First-principles data

## Ni3Au3Sn2 (space group #6), +1.6% (001) biaxial strain
PET-OMat-S (machine-learned potential) results
energy relative to the unstrained cell: 3.258 meV/atom
mean in-plane stress, positive in tension: 1.971 GPa

## CdHgZn6Te8 (space group #8), uniaxial strain ∥ [010]: +3%, transverse dimensions constant
Stillinger-Weber (force field) results
energy relative to the unstrained cell: 6.938 meV/atom
uniaxial stress, positive in tension: 2.489 GPa

## Sr3V2O8 (space group #5), -0.8% (001) biaxial strain
PBEsol results
energy relative to the unstrained cell: 0.913 meV/atom
mean in-plane stress, positive in tension: -1.080 GPa

## C10H8N6 (space group #14), strained +2.25% in shear between [100] and [010]
PET-MAD-S 1.6+D3(BJ) (machine-learned potential) results
energy relative to the unstrained cell: 0.115 meV/atom
shear stress: 0.171 GPa

## CdCN2 (space group #166), -2.4% (0001) biaxial strain
PBEsol results
energy relative to the unstrained cell: 6.702 meV/atom
mean in-plane stress, positive in tension: -3.351 GPa

## AgInSe2 (space group R-3m), +1.2% shear strain between [0001] and [11-20]
PET-MAD-S 1.6 (machine-learned potential) results
energy relative to the unstrained cell: 0.158 meV/atom
shear stress: 0.194 GPa

## Co3Pd5 (space group #123), -1.5% (001) biaxial strain
MEAM (force field) results
energy relative to the unstrained cell: 6.634 meV/atom
mean in-plane stress, positive in tension: -5.379 GPa

## LiCu2AgZrSe4 (space group #111), strained +4.5% in shear between [001] and [100]
PET-MAD-S 1.6 (machine-learned potential) results
energy relative to the unstrained cell: 1.689 meV/atom
shear stress: 0.543 GPa

## tetragonal CaTiO3 (space group I4/mcm), -1.5% biaxial strain in the (001) plane
rigid-ion Morse (force field) results
energy relative to the unstrained cell: 4.644 meV/atom
mean in-plane stress, positive in tension: -4.490 GPa

## Pb2Hf7O16 (space group #148), strained +3.6% in shear between [1-100] and [0001]
PBEsol results
energy relative to the unstrained cell: 4.789 meV/atom
shear stress: 3.425 GPa

## InAl3Sb3As (space group #156), +1% (11-20) biaxial strain
PBEsol results
energy relative to the unstrained cell: 1.743 meV/atom
mean in-plane stress, positive in tension: 1.002 GPa

## Ir4CoAl5 (space group #123), +2.4% (001) biaxial strain
PBEsol results
remark: doubtful: two programs disagree under PBEsol
energy relative to the unstrained cell: 18.59 meV/atom

## ScAgHfS4 (space group Imma), -3% uniaxial strain along [010], other dimensions held
r2SCAN results
energy relative to the unstrained cell: 7.271 meV/atom
uniaxial stress, positive in tension: -3.496 GPa

## Ga6Al2P5Sb3 (space group #160), +0.8% (11-20) biaxial strain
r2SCAN results
energy relative to the unstrained cell: 1.320 meV/atom
mean in-plane stress, positive in tension: 1.197 GPa

## rock-salt SnTe, under uniaxial strain of +0.5% in the [111] direction
vdW-DF-cx results
energy relative to the unstrained cell: 0.095 meV/atom
uniaxial stress, positive in tension: 0.186 GPa

## Cu2HfTe3 (space group C2/m), -3.6% uniaxial strain along [100], other dimensions held
r2SCAN results
energy relative to the unstrained cell: 10.36 meV/atom
uniaxial stress, positive in tension: -3.725 GPa